First-principles data

tetragonal (P42/nmc) Hf0.5Zr0.5O2 with Gd on 6.25% of the cation sites and compensating vacancies on 1.56% of the O sites, clamped to the polar phase's (111) plane at +3% biaxial strain, in its own lowest orientation, one quasi-random Hf15Zr15Gd2O63 cell; r2SCAN+rVV10 (remark: not checked against measurements; the tetragonal cell is distorted, and is tetragonal only on average); ε∞ (mean) 4.81
amorphous Ga-Zn oxide (Ga:Zn = 2:1), O atom (bonded to 2 Ga and 1 Zn; 3.03 Å from the defect) at interstitial H (charge -1; as a hydroxyl; nearest metals Zn at 2.6 Å, Zn at 2.6 Å, Zn at 2.6 Å, Zn at 2.7 Å and Zn at 2.7 Å); HSE06 on r2SCAN geometries (remark: such values missed their lab check; a learned potential made the glass; metals trap two of the electrons, and in HSE06 such forms are almost never as stable as charge +1; includes a lasting rearrangement of the glass; the sign means little, as η is near 1); ¹⁷O quadrupolar coupling constant C_Q 3.91 MHz
t-phase (P42/nmc) HfO2 with Sn dopants on 6.25% of cation sites and non-charge-compensating vacancies on 3.12% of O sites, zero pressure, one Hf30Sn2O62 SQS; LDA (remark: not checked against measurements); shortest axis of the pseudocubic unit cell 5.015 Å; pseudocubic lattice parameter bpc, with apc ≤ bpc ≤ cpc 5.020 Å; largest pseudocubic lattice parameter 5.121 Å
surface-bound CH3C(CH)CH3 on (10-11)-oriented hexagonal MoSi2 with silicon termination; rev-vdW-DF2; net atoms-in-molecules (AIM) charge of the adsorbate -0.73 e; ΔWF on adsorption, 1.07 nm² per adsorbate -0.77 eV; highest-frequency harmonic mode of the adsorbate 3028 cm^-1
single Cl-for-O substitution in an amorphous oxide with cation composition In:Ga:Zn = 1:1:2, O site, original bond lengths In–O 2.04 Å, Zn–O 2.07 Å, Zn–O 2.10 Å, In–O 2.17 Å; HSE06 (relaxed in HSE06) (remark: a learned potential made the glass; not checked against measurements; one site in one model; includes a lasting rearrangement of the glass); incorporation energy of ½Cl2 into the O vacancy (initial charge 0, final charge +1, Fermi energy at the CBM, negative if exothermic) -1.82 eV; incorporation energy of ½Cl2 into the O vacancy (initial charge +2, final charge +1, Fermi energy at the CBM, negative if exothermic) -3.21 eV
Ag2ScAl in Fm-3m; GGA-PBEsol (remark: not checked against measurements); areal ballistic conductance for transport normal to the (001) plane 0.526 ×10¹⁵ S/m²; areal ballistic conductance for transport normal to the (110) plane 0.543 ×10¹⁵ S/m²; areal ballistic conductance for transport normal to the (111) plane 0.579 ×10¹⁵ S/m²; ⟨G/A⟩ in the ballistic limit, averaged over all plane normals 0.552 ×10¹⁵ S/m²
reaction Co(Me-amd)2(g) + 2 SiH4(g) → CoSi2(s) + HMe-amd(g) + CH3NCNCH3(g) + 1/2 C2H4(g) + 4 H2(g), HMe-amd: N,N'-dimethylacetamidine, Me-amd: N,N'-dimethylacetamidinate; ωB97M(2) with measured sublimation enthalpies and rev-vdW-DF2's formation energy of the solid (remark: the same calculation in ωB97M-V missed its lab check); ΔH(298 K) of reaction -1.03 eV
MoS2–WS2 bilayer stacked AbA–CbC with the upper WS2 layer rotated in plane by 180°, stacking written from the bottom layer up, anion sites capitalized, lattice mismatch fully accommodated by strain, field-effect doping with two symmetric gates, 300 K electronic temperature, no relaxation upon doping; rev-vdW-DF2 (remark: not checked against measurements); fractional carrier population of layer 1 from the bottom at an n-type doping of 0.3×10¹³ cm⁻² 0.97; fractional carrier population of layer 2 from the bottom at an n-type doping of 0.3×10¹³ cm⁻² 0.03; fractional carrier population of layer 1 from the bottom at an n-type doping of 1×10¹³ cm⁻² 0.93; fractional carrier population of layer 2 from the bottom at an n-type doping of 1×10¹³ cm⁻² 0.07; fractional carrier population of layer 1 from the bottom at an n-type doping of 3×10¹³ cm⁻² 0.80; fractional carrier population of layer 2 from the bottom at an n-type doping of 3×10¹³ cm⁻² 0.20
bare Ru(0001), reaction Ru(dmbd)(CO)3 → Ru(dmbd)(CO)2* + CO* (Ru(dmbd)(CO)3 = tricarbonyl(2,3-dimethylbutadiene)ruthenium) at a full inhibitor layer of trimethoxy(propyl)silane (bound by Si(nPr)(OMe)3 → SiC6H15O3* + ½ H2; 1.9 per nm²), 1.57 nm² cell, gas at 10 Pa; transition-state theory on optB88-vdW//r2SCAN+rVV10 (remark: not checked against measurements; from a constrained structure, not a true saddle; the inhibitors move aside, over an unknown barrier; the top may be a constrained point on the way into the layer; with estimated vibrations); log₁₀ of the net reaction rate per surface site (s⁻¹) at 150 °C, side reactions ignored -33.4; log₁₀ of the net reaction rate per surface site (s⁻¹) at 250 °C, side reactions ignored -27.5; log₁₀ of the net reaction rate per surface site (s⁻¹) at 350 °C, side reactions ignored -23.4
non-crystalline SiO2 with 4.1 surface OH groups per square nanometer, reaction O-H* + MoCl5 → O-MoCl4* + HCl at a full inhibitor layer of (dimethylamino)trimethylsilane (bound by SiMe3(NMe2) + H* → SiC3H9* + C2H7N; 2.8 per nm²), less one molecule per cell,, A = 1.45 nm² per cell; r2SCAN+rVV10 (remark: one patch of a glass that a learned potential made; the slab has a lower form); net Bader charge of the reacting O atom at the TS -1.38 e; net Bader charge of the reacting H atom at the TS 0.52 e; net Bader charge of the reacting Mo atom at the TS 2.20 e; net Bader charge of the reacting Cl atom at the TS -0.47 e
beta-silicon nitride, substitutional Sb impurity at the Si site (Sb_Si), spin-polarized, total moment 0 μB at charge state -1 and 1 μB at charge state -2; DD-r2SCAN (remark: it has rearranged away from the named sites); generalized coordinate change ΔQ, charge states -1/-2 2.42 amu^½ Å; maximum ionic displacement between the -1 and -2 charge states 0.19 Å
face-centered cubic Cu(110) with randomly deposited, annealed F at an areal density of 8.3 atoms/nm², 2 structures sampled and averaged, surface repeat unit of 108 Å²; LAK + Boltzmann transport (remark: the same calculation in r2SCAN missed its lab check); diffuse scattering fraction 1 - p (0 for specular scattering) 0.375; dρ/d(1/t) per surface in the thick-film limit, averaged over transport directions 4.94 μΩ cm nm; thickness-normalized surface resistivity contribution, Δρ·t per surface, thick film, [1-10] current direction 5.12 μΩ cm nm; thickness-normalized surface resistivity contribution, Δρ·t per surface, thick film, [001] current direction 4.76 μΩ cm nm
ordered In0.125Al0.875N in Cm, substitutional As impurity at the N site (As_N), atomically ordered alloy, substitution at the 2a Wyckoff site, 4 neighbouring Al atoms, average site–Al distance 1.94 Å; G₀W₀@r2SCAN + r2SCAN relaxation energies (remark: the host's gap may be too narrow; not converged with the cell's size; not checked against measurements); charge-state transition level (0/+) referenced to the VBM 1.27 eV
4H-SiC in P63mc, Ti on Si's site next to interstitial O, 4H polytype, charge -2, Cs symmetry, atom: the defect's O, with 3 Si and 1 Ti as neighbours; PBEsol at r2SCAN's lattice; Einstein wavenumber ν̃_E in the stiffest direction with the remaining atoms held fixed 658 cm^-1
gaseous Al(N(CH3)2)2(acac), acac: acetylacetonate; PBE0-D3(BJ); distance from the Al center to the coordinated O atom 1.833 Å; distance from the Al center to the coordinated N atom 1.787 Å; q(Al) from IAO population analysis, central atom 1.28 e; Bader charge of the central Al atom 2.51 e
an isolated pair of neutral S and Y atoms, lowest electronic state found, classical scattering by the repulsive part of the potential, by centre-of-mass energy; scalar-relativistic PBE0 (remark: not checked against measurements); cross section for momentum transfer at an energy of 100 eV 4.02 Å²; cross section for momentum transfer at an energy of 300 eV 2.40 Å²; cross section for momentum transfer at an energy of 1000 eV 1.15 Å²; cross section for momentum transfer at an energy of 3000 eV 0.549 Å²
Yb-doped wurtzite GaN with Yb on 25% of cation sites, zero stress, single Ga36Yb12N48 SQS, lowest-energy unconstrained switching path found, 48 f.u. reversed; r2SCAN+rVV10 (remark: 4f levels left out); V‡ per cation site 25.53 Å^3; transition-state c/a ratio 1.587; calculated E_gap (at the transition state) 2.09 eV
aqueous ligand substitution [VO2(OH)2]⁻ + C4H6O6 → [VO2(C4H4O6)(H2O)]⁻ + H2O, ligand, in any protonation state: L-tartrate; PBE0-D3(BJ)/SMD//B3LYP-D4 with no outer waters (remark: not checked against measurements, and ωB97M-V/SMD's mean absolute error on binding constants is 8.1 log units); base-10 logarithm of the equilibrium constant at 25 °C 1.6
non-crystalline In–Ga–Zn oxide with [In]:[Ga]:[Zn] = 2:1:2, Zn atom (bonded to 4 O at 1.95 to 2.03 Å), quenched structure 4, no defects; LAK on r2SCAN geometries (remark: such values missed their lab check; a learned potential made the glass); ⁶⁷Zn quadrupolar coupling constant C_Q -17.9 MHz
reaction Ni(acac)2* → Ni(acac)* + acac* on Ni/Si-terminated NiSi(111), acac: acetylacetonate; harmonic transition-state theory on RPBE//rev-vdW-DF2 (remark: DFT didn't follow the whole path); log10 of the backward rate constant in site⁻¹ s⁻¹ at 300 °C and unit coverages -10.1; reactive sticking coefficient at 300 °C (log10) -9.7
indium zinc oxide (amorphous, 1 In per 3 Zn), In atom (bonded to 4 O; to 5 O without the defect; 2.45 Å from the defect) at an O vacancy (charge +2; the missing O was bonded to 4 In; nearest metals In at 2.2 Å, In at 2.5 Å, In at 2.6 Å, In at 2.6 Å and Zn at 2.9 Å); LAK on r2SCAN geometries (remark: such values missed their lab check, which had only other elements; a learned potential made the glass); ¹¹⁵In nuclear quadrupole coupling constant (C_Q) 120 MHz
bixbyite indium(III) oxide, F interstitial (F_i), N_defect = 1e20 cm^-3, charge state -1, free-carrier scattering omitted; PBEsol (partly with r2SCAN force constants) + T-matrix and Boltzmann transport (remark: the same calculation in r2SCAN missed its lab check on dopants that give free carriers; the defect's scattering is probably a little low); κph at 300 K for a 20 nm phonon-boundary scattering length 3.46 W m⁻¹ K⁻¹; κph at 300 K for a 100 nm phonon-boundary scattering length 5.76 W m⁻¹ K⁻¹; κph at 300 K for a 1000 nm phonon-boundary scattering length 9.62 W m⁻¹ K⁻¹
adsorbate-free Ge(100) with buckled Ge-Ge dimers in a p(2×2) arrangement, surface Ge atom (bonded to 3 Ge, and to F of the adsorbate; 0.6 Å below the adsorbate-free surface's top heavy atom) beside reacted XeF2 (split into Xe (with no bond to the surface) and 2 × F (on Ge)), surface concentration Γ = 0.78 nm⁻²; r2SCAN on r2SCAN+rVV10 geometries (remark: other products may be lower); Ge Bader charge (ground state) 0.66 e; final-state Bader charge of Ge, including the core-hole charge 0.43 e
Ca–Mn pair (neutral atoms, isolated), lowest electronic state found, head-on collision, vs. center-of-mass energy; scalar-relativistic LDA (remark: not checked against measurements); minimum approach distance at an energy of 1000 eV 0.4922 Å; minimum approach distance at an energy of 3000 eV 0.3296 Å